BaCu4P2(110) slab [C2/m], 11.4 Å film by optB86b-vdW → electron work function 4.54 eV